Simulation summary

compound  case  theory  remark  result
monoclinic gallium oxide  Cl_i center, with the pure elements as reservoirs  r²SCAN with HSE06 band edges  a lower state may be missing; not checked against measurements  E_form (E_F at midgap) 3.92 eV; equilibrium charge state for a mid-gap Fermi level 1 e
methylated a-SiO2 (SiOCH model) with 2.8 Si-CH3 and 1.4 OH per nm²  reaction Ru(chd)(CO)3 → Ru(chd)(CO)2* + CO (Ru(chd)(CO)3 = tricarbonyl(1,3-cyclohexadiene)ruthenium), 1.45 nm² cell, gas at 10 Pa  transition-state theory on HSE06-D3(BJ)//r²SCAN+rVV10  not checked against measurements; one patch of a glass that a learned potential made; the slab may have a lower form; with estimated vibrations  Arrhenius desorption energy E_des of the gaseous product, T = 250 °C 0.34 eV; log10 k_des (k_des in s⁻¹) for the gaseous product at 250 °C 11.4